Simulation summary

We ran rev-vdW-DF2 on I-precovered Mo(110) (5.3 I per nm²) with adsorbed MoBr3 (lateral cell area: 1.12 nm²) (remark: the layer rearranges into a higher form than its reference, and a lower one may exist) and found that its net adsorbate charge (Bader partitioning of the electron density) is -0.74 e, its work function change upon adsorption, ΔΦ is 0.80 eV and its highest harmonic vibrational frequency of the adsorbate is 230 cm^-1. When GaMe3 adsorbed on Si(100)-(2×1), with one F on each dimer atom (undissociated, 0.85 molecules/nm²) is calculated with r²SCAN+rVV10 (remark: at best metastable, as a reacted form is lower in r2SCAN+rVV10), the Bader net charge on the adsorbed molecule or its fragments is 0.06 e and the VL shift upon adsorption is -0.14 eV. We ran rev-vdW-DF2 on Ru(acac)3 adsorbed on Ru(0001) precovered with 7.5 H per nm² (1.59 nm² cell, acac: acetylacetonate) and found that its net adsorbate charge (Bader partitioning of the electron density) is -1.08 e, its work function change upon adsorption, ΔΦ is -1.41 eV and its highest harmonic vibrational frequency of the adsorbate is 3112 cm^-1. When atomic Cl adsorbed on bare diamond(100), with symmetric dimers (2×1) (adsorbate surface density 0.99 × 10¹⁸ m⁻²) is calculated with r²SCAN+rVV10, the Bader net charge on the adsorbed molecule or its fragments is -0.24 e, the VL shift upon adsorption is 0.01 eV and the unsigned net spin moment of the adsorbate by Hirshfeld population analysis is 0.04 μ_B. We ran r²SCAN+rVV10 on RuCpEt(CO)2 adsorbed on hydroxylated anatase TiO2(001), with 4.7 terminal OH per nm² (coverage 0.78 per nm², intact) (remark: the real surface's reconstruction is left out) and found that its Bader net charge on the adsorbed molecule or its fragments is 0.02 e and its VL shift upon adsorption is -0.17 eV. When Mo(CH3NCH2)(N(CH3)2) adsorbed on Si-terminated tetragonal MoSi2(112) is calculated with rev-vdW-DF2, the net adsorbate charge (Bader partitioning of the electron density) is -0.98 e, the work-function difference between the surface with and without the adsorbate, one adsorbate per 1.24 nm² is -0.96 eV and the highest harmonic vibrational frequency of the adsorbate is 3048 cm^-1. We ran r²SCAN+rVV10 on H2O adsorbed on the α-cristobalite SiO2 (101) surface (4.9 single silanols nm⁻²) (undissociated, 0.61 molecules/nm²) and found that its Bader net charge on the adsorbed molecule or its fragments is 0.02 e and its VL shift upon adsorption is -0.32 eV. When Co(CH2CHCH2)(CO) surface species on a CoSi2(111) slab with silicon termination is calculated with rev-vdW-DF2, the net adsorbate charge (Bader partitioning of the electron density) is -1.01 e, the work-function difference between the surface with and without the adsorbate, one adsorbate per 1.12 nm² is -0.26 eV and the highest harmonic vibrational frequency of the adsorbate is 3134 cm^-1. When atomic F adsorbed on bare Ir(111) (coverage 0.98 per nm²) is calculated with r²SCAN+rVV10, the Bader net charge on the adsorbed molecule or its fragments is -0.59 e, the adsorption-induced work function change is 0.34 eV and the unsigned net spin moment of the adsorbate by Hirshfeld population analysis is 0.00 μ_B. We ran rev-vdW-DF2 on Hf(CH3)2 adsorbed on Si-terminated HfSi(210) (axes b < c < a) and found that its net adsorbate charge (Bader partitioning of the electron density) is 0.08 e, its work-function difference between the surface with and without the adsorbate, one adsorbate per 1.07 nm² is -0.68 eV and its highest harmonic vibrational frequency of the adsorbate is 2917 cm^-1. When MeCHO adsorbed on bare W(110) (undissociated, 0.88 molecules/nm²) is calculated with r²SCAN+rVV10, the Bader net charge on the adsorbed molecule or its fragments is -1.07 e and the adsorption-induced work function change is -0.46 eV. When TiCl4/hydroxylated β-Ga2O3(010) with terminal and bridging OH coverages of 5.8 and 5.8 nm⁻² respectively (undissociated, 0.73 molecules/nm²) is calculated with r²SCAN+rVV10, the Bader net charge on the adsorbed molecule or its fragments is -0.13 e and the VL shift upon adsorption is 1.29 eV. We ran r²SCAN+rVV10 on adsorption structure of CF4 on bare, non-hydroxylated α-Al2O3(0001) (undissociated, 0.73 molecules/nm²) and found that its Bader net charge on the adsorbed molecule or its fragments is -0.02 e and its VL shift upon adsorption is -0.35 eV. When WF6 on hydroxylated wz-ZnO(0001) with 5.6 nm⁻² bridging OH (undissociated, 0.92 molecules/nm²) is calculated with r²SCAN+rVV10 (remark: the slab has an unscreened polarization field; a bond of the surface opens), the Bader net charge on the adsorbed molecule or its fragments is -0.67 e and the VL shift upon adsorption is 2.64 eV. We ran r²SCAN+rVV10 on AlCl3 on 4H-polytype SiC(000-1) whose top C atoms each carry one H (undissociated, 1.02 molecules/nm²) and found that its Bader net charge on the adsorbed molecule or its fragments is -0.01 e and its VL shift upon adsorption is 0.59 eV. When AlCl3 adsorbed on the bare (111) facet of Ag (undissociated, 0.87 molecules/nm²) is calculated with r²SCAN+rVV10, the Bader net charge on the adsorbed molecule or its fragments is -0.19 e and the adsorption-induced work function change is 0.64 eV.